First-principles data

compound  symmetry  case  method  remark  result
MgI2/GeI2 van der Waals heterostructure  -  -  r2SCAN+rVV10 with HSE06 band edges  -  conduction band offset of MgI2 with respect to GeI2 1.08 eV
Mo2B(001) grown on YScO3(001), lattice match 2  -  -  r2SCAN+rVV10  -  shortest distance across the interface 2.02 angstrom; dipole-induced potential shift at the interface 2.46 eV
CoSi(111) contact on Ge2As2Te5(0001)  -  -  r2SCAN+rVV10 with HSE06 band edges  this method failed a lab check: a barrier's change between two metals on one substrate  Schottky barrier to the conduction band 0.214 eV; Schottky barrier to the valence band 0.237 eV
Cu(111) contact on SrCuAs(0001)  -  -  r2SCAN+rVV10 with HSE06 band edges  this method failed a lab check: a barrier's change between two metals on one substrate  Schottky barrier to the conduction band 0.760 eV; Schottky barrier to the valence band -0.235 eV
I4/mcm Co2B(110) on Fm-3m Au(110), fit 4  -  -  r2SCAN+rVV10  -  separation work 3.25 J m-2; shortest distance across the interface 2.52 angstrom; work function of Co2B minus that of Au -0.288 eV
P21/m Zn3Mo2O9(001) on Fm-3m SrCl2(110)  -  -  r2SCAN+rVV10 with HSE06 band edges  -  valence band offset of Zn3Mo2O9 with respect to SrCl2 0.288 eV; conduction band offset of Zn3Mo2O9 with respect to SrCl2 -1.95 eV
Fe4N(100) contact on NdSF(001)  -  -  r2SCAN+rVV10 with HSE06 band edges  this method failed a lab check: a barrier's change between two metals on one substrate; 4f levels left out  Schottky barrier to the conduction band -0.0828 eV; Schottky barrier to the valence band 2.14 eV
MoC(10-10) contact on SrZn2As2(10-11)  -  -  r2SCAN+rVV10 with HSE06 band edges  this method failed a lab check: a barrier's change between two metals on one substrate  Schottky barrier to the conduction band 0.698 eV; Schottky barrier to the valence band 0.389 eV
MoCoP  Pnma, no. 62  -  r2SCAN  the magnetic order is undecided  site magnetic moment (max.) 0.38 μ_B; magnetic polarization J 0.04 T; magnitude of the spin polarisation of the Fermi-level density of states 38 %; E(lowest non-FM order) − E(FM) 3 meV per magnetic atom
V(110)–1L GaSe interface  -  -  r2SCAN+rVV10 with HSE06 band edges  the sheet didn't stay whole; this method failed a lab check: a barrier's change between two contacts, against spectra  Schottky barrier to the conduction band 1.48 eV; Schottky barrier to the valence band 1.51 eV
Ag(110) grown on Li2S(110), lattice match 3  -  -  r2SCAN+rVV10  -  shortest distance across the interface 2.63 angstrom; dipole-induced potential shift at the interface 1.02 eV
Laves phase Ti2Ni3Si  -  compare: mixture  RPBE  -  volume V from the Hammer–Hansen–Nørskov functional (RPBE) 12.97 Å³/atom; formation energy computed using the RPBE functional -0.599 eV per atom; maximum local magnetic moment (RPBE) 0.21 μ_B